{"compound": "alpha-SeO2", "system": "O(1s) photoemission peak, reference: IrO2, in space group 136", "method": "r²SCAN", "binding energy from the valence band top [eV]": 529.11, "binding energy shift [eV]": -0.89, "initial state part of the shift [eV]": -2.40, "screening part of the shift [eV]": 1.51}
{"compound": "NbVO5", "space_group": "Pnma", "system": "O 1s core level, reference: IrO2, in space group 136", "method": "r²SCAN", "binding energy from the valence band top [eV]": 527.87, "binding energy shift [eV]": -2.13, "initial state part of the shift [eV]": -3.19, "screening part of the shift [eV]": 1.06}
{"compound": "SnS2", "space_group": "R-3m", "system": "S(2p) photoemission peak, reference: 2H-TaS2, in space group 194", "method": "r²SCAN", "binding energy from the valence band top [eV]": 160.24, "binding energy shift [eV]": -0.57, "initial state part of the shift [eV]": -0.86, "screening part of the shift [eV]": 0.29}
{"compound": "Sr2FeO3Br", "space_group": "P4/nmm", "system": "Br(3d5/2) photoemission peak", "method": "HSE06", "binding energy from the valence band top [eV]": 66.55}
{"compound": "TaO(PO4)", "space_group": "Pnma", "system": "O 1s core level, reference: IrO2, in space group 136", "method": "r²SCAN", "binding energy from the valence band top [eV]": 529.19, "binding energy shift [eV]": -0.81, "initial state part of the shift [eV]": -3.17, "screening part of the shift [eV]": 2.36}
{"compound": "AgHg2AlSe4", "space_group": "I-42m", "system": "Se(3d) photoemission peak, reference: 2H-NbSe2, in space group 194", "method": "r²SCAN", "binding energy from the valence band top [eV]": 53.44, "binding energy shift [eV]": 0.34, "initial state part of the shift [eV]": -0.11, "screening part of the shift [eV]": 0.45}
{"compound": "alpha-BiNbO4", "system": "O(1s) photoemission peak", "method": "HSE06", "binding energy from the valence band top [eV]": 526.59}
{"compound": "Gd3BiO3", "space_group": "C2/m", "system": "O(1s) photoemission peak, reference: IrO2, in space group 136", "method": "r²SCAN", "binding energy from the valence band top [eV]": 530.81, "binding energy shift [eV]": 0.81, "initial state part of the shift [eV]": -0.06, "screening part of the shift [eV]": 0.87}
{"compound": "CaV4O9", "space_group": "P4/n", "system": "Ca(2p3/2) photoemission peak", "method": "HSE06", "binding energy from the valence band top [eV]": 343.94}
{"compound": "keutschite (AgCu2AsS4)", "system": "S(2p) photoemission peak, reference: 2H-TaS2, in space group 194", "method": "r²SCAN", "binding energy from the valence band top [eV]": 162.13, "binding energy shift [eV]": 1.32, "initial state part of the shift [eV]": 1.17, "screening part of the shift [eV]": 0.16}
{"compound": "In7GaP8", "space_group": "F-43m", "system": "In 3d5/2 core level", "method": "HSE06", "binding energy from the valence band top [eV]": 441.07}
{"compound": "TlCaCo2Cl8", "space_group": "P-1", "system": "Tl(4f7/2) photoemission peak", "method": "r2SCAN+U", "binding energy from the valence band top [eV]": 116.99}